Task: estimate the DFT-r2SCAN result for N at a vacancy trap on the Pt sublattice of platinum dialuminide in No. 225 (N next to 4 Al, including the vacancy's formation, N taken from NH3 with release of H2, removed Pt referred to the pure element) (remark: not checked against measurements).
Answer: dissolution energy neglecting zero-point vibrations 3.35 eV and zero-point-corrected energy of solution ΔE_sol 2.90 eV

Task: estimate the RPBE on r²SCAN geometries result for silicon in an interstitial position (Si(i)) in tungsten mononitride in No. 221 (remark: not checked against measurements).
Answer: solution energy of Si relative to bulk Si -0.22 eV

Task: estimate the RPBE on r²SCAN geometries result for substitutional nickel on the silicon site (Ni(Si)) in tantalum disilicide in No. 180 (rich limits set by the pure elements or spontaneous vacancies, ignoring other compounds) (remark: not checked against measurements).
Answer: dissolution energy of Ni from bulk Ni (Ta-rich) -0.35 eV and dissolution energy of Ni from bulk Ni (Si-rich) 0.31 eV

Q: What does r²SCAN+rVV10 give for one Ar atom in densified a-SiO2 (at one cell's lowest site, centred 2.43 Å from the nearest atom of the undisturbed glass, closest contact Ar to O 2.75 Å) (remark: not checked against measurements; the glass is a bond-switching model)?
A: The insertion energy (from the gas phase, negative when bound) is 0.26 eV and the zero-point energy correction to the solution energy is 0.02 eV.

Task: estimate the DFT-r2SCAN result for Pd on Al's site in RuAl in Pm-3m (rich limits set by the pure elements or spontaneous vacancies, ignoring other compounds) (remark: not checked against measurements).
Answer: dissolution energy of Pd from bulk Pd (Ru-rich) 0.98 eV and dissolution energy of Pd from bulk Pd (Al-rich) 2.40 eV

Task: estimate the r²SCAN+rVV10 result for one HF molecule in non-crystalline SiBCN with 8 atom % H (represented by Si28B24N54C8H10) (at one cell's lowest site, centred 2.08 Å from the nearest atom of the undisturbed glass, closest contact H to N 1.63 Å) (remark: not checked against measurements; the glass is a bond-switching model; for the intact gas, which may also react with the glass).
Answer: insertion energy (from the gas phase, negative when bound) -0.71 eV and zero-point energy correction to the solution energy 0.07 eV

Q: What does DFT-r2SCAN give for an Ir atom inserted into amorphous Ti35Al15N50 (relaxed from the largest voids, mean over sites) (remark: not checked against measurements; a learned potential made the glass)?
A: The solution energy relative to bulk Ir is 0.88 eV.

Task: estimate the RPBE on r²SCAN geometries result for Si on Ta's site in Ta2N in P-31m (rich limits set by the pure elements or spontaneous vacancies, ignoring other compounds) (remark: not checked against measurements).
Answer: dissolution energy of Si from bulk Si (Ta-rich) 2.80 eV and dissolution energy of Si from bulk Si (N-rich) 1.63 eV